[r2SCAN+rVV10] amorphous Al₀.₇Nb₀.₂₄La₀.₀₆O₁.₇₄ (remark: a learned potential made the glass): mass per unit volume = 3.90 g/cm3
[r2SCAN+rVV10] amorphous Zr38Nb33Hf29 oxide (remark: a learned potential made the glass; this method failed its lab check; its conductivities tend to be low): Allen–Feldman κ at 100 K = 0.421 W m⁻¹ K⁻¹, Allen–Feldman κ at 150 K = 0.595 W m⁻¹ K⁻¹, Allen–Feldman κ at 200 K = 0.724 W m⁻¹ K⁻¹, Allen–Feldman κ at 250 K = 0.818 W m⁻¹ K⁻¹, Allen–Feldman κ at 400 K = 0.971 W m⁻¹ K⁻¹, Allen–Feldman κ at 500 K = 1.02 W m⁻¹ K⁻¹